Computed values

DFT (r2SCAN) predicts that MgHg₃Te₄ (112̄0) (R3m) (thickness t = 9.2 Å) has an ionization potential of 5.35 eV.
r2SCAN+D3(BJ)-ATM gives In₄GaAs₄Sb (010) (Cm) (thickness t = 4.3 Å) an ionization potential of 5.24 eV.
HLE17 gives a thin film exposing the (100) face of Rb₂PBr₅ (approximately 12 Å thick, indexed in the unit cell of the ordered structure) an ionization potential of 7.34 eV.
rMS-RPBEl predicts that the (11-20) surface of ScCuSe2 (P3m1) (15.5 Å film) has an ionization potential of 4.68 eV.
r2SCAN+rVV10 predicts that scandium niobate (110) (C2/m) (thickness t = 3.7 Å) has an ionization potential of 7.35 eV.
rVV10 gives a sheet of Ta2WMoO11 (R3m) (1 layer) (remark: doubtful) an ionization potential of 8.97 eV.
hybrid DFT (HSE06) predicts that Cs₂Zn₂STe₂ (110) (C2/m) (thickness t = 4.1 Å) has an ionization potential of 4.69 eV.
DFT (r2SCAN) gives a (100) slab of rhodium(III) oxide(II) (thickness t = 14.5 Å) an ionization potential of 4.82 eV.
DFT (r2SCAN) gives cadmium polonide (110) (F4̄3m) (thickness t = 11.8 Å) an ionization potential of 5.06 eV.
DFT-PBEsol predicts that the (11-20) surface of Cd4HgS2Se3 (R3m) (6.4 Å film) has an ionization potential of 5.62 eV.
DFT (LDA) gives a thin film exposing the (110) face of Sr₂AuBi (around 8 angstroms thick, outermost bismuth swapped out for arsenic) an ionization potential of 3.20 eV.
DFT-PBEsol gives the (11-20) surface of MnPbTeO6 (P312) (5.1 Å film) (remark: not the ground state) an ionization potential of 6.02 eV.